{"formula": "Co1 Pb1", "sg": "P4/nmm, no. 129", "xc": "r2SCAN", "remark": "the magnetic order is undecided", "net magnetization [Bohr magnetons per atom]": 0.91}
{"formula": "C2 Mn1 Y1", "sg": "Cmcm, no. 63", "xc": "r2SCAN", "net magnetization [Bohr magnetons per atom]": 0.47}
{"formula": "Be16 C10 Ta1 V2", "sg": "P4/mmm, no. 123", "xc": "r2SCAN", "net magnetization [Bohr magnetons per atom]": 0.00}
{"formula": "Ca2 Cu1 Na1 S3", "sg": "R3m, no. 160", "xc": "r2SCAN", "net magnetization [Bohr magnetons per atom]": 0.00}
{"formula": "CaMgMnN2", "sg": "P-3m1", "xc": "r2SCAN", "net magnetization [Bohr magnetons per atom]": 0.00}
{"formula": "C1 Sn1 Sr1", "sg": "Cmce, no. 64", "xc": "r2SCAN", "net magnetization [Bohr magnetons per atom]": 0.00}
{"formula": "Ru1 Si1 Ti2", "sg": "Cmcm, no. 63", "xc": "r2SCAN", "net magnetization [Bohr magnetons per atom]": 0.00}
{"formula": "Cu2Mn3Te4", "sg": "I-42m", "xc": "r²SCANh", "net magnetization [Bohr magnetons per atom]": 0.00}